Calculated properties

compound  space group  system  theory  remark  result
yttrium scandium oxide (Y₃ScO₆)  #148  point defect S_O (site 2 of 2), 1 in 24  r²SCAN+rVV10  -  calculated largest energy gap near the Fermi level 4.474 eV; calculated HOMO-LUMO energy gap ΔE_HL 4.474 eV
strontium calcium oxide (Sr₃CaO₄)  #221  -  N12  -  calculated largest energy gap near the Fermi level 3.366 eV; calculated HOMO-LUMO energy gap ΔE_HL 3.366 eV
yttrium silver hafnium sulfide (YAgHfS₄)  #74  neutral point defect V_Y, 28-atom cell  HSE06  doubtful: the moment doesn't fit the electron count, so bands are partly filled on this k-mesh  calculated largest energy gap near the Fermi level 1.253 eV; calculated HOMO-LUMO energy gap ΔE_HL 0.000 eV; total magnetic moment per cell 2.5 μ_B; maximum local spin moment 0.240 μ_B
Cs2SeS2  Cmc21  As substituting for S, 1 in 12  PBE0  -  calculated largest energy gap near the Fermi level 2.273 eV; calculated HOMO-LUMO energy gap ΔE_HL 2.273 eV; total magnetic moment per cell 1 μ_B; maximum local spin moment 0.313 μ_B